DFT results

LaAu2Ag2 [I4/mmm] was studied in GGA-PBEsol, where its volume equals 21.3 Å³ per atom.

TiTaMoRh [#216] was studied in GGA-PBEsol (remark: without LO-TO splitting), where its highest zone-center phonon equals 246 cm⁻¹.

Within r²SCAN, Zr₃WIn₂C₂ [#156] is found to have a volume of 17.3 Å³ per atom.

Within GGA-PBEsol, chalcopyrite MgSiP2 [I-42d] (+0.75% shear strain between [100] and [001]) (remark: doubtful) is found to have a static dielectric constant of 11.4.

TaVC [#157] was studied in SevenNet-0 (machine-learned potential) (remark: without LO-TO splitting), where its highest zone-center phonon equals 559 cm⁻¹.

Sc₂GeSe [#194] (in the Sc₂GeTe lattice) was studied in r²SCAN, where its lowest optical phonon at the zone centre (negative if imaginary) equals 53.68 cm⁻¹.

TiPt₄Al [#65] was studied in LAK, where its density of states within about 0.2 eV of the Fermi level equals 0.398 states/eV per atom.

MoFe2ScN [P4/mmm] was studied in r²SCAN, where its lattice constant a equals 3.958 Å, its lattice constant c equals 4.112 Å, its density equals 6.873 g/cm³ and its mean distance to the nearest neighbour equals 2.158 Å.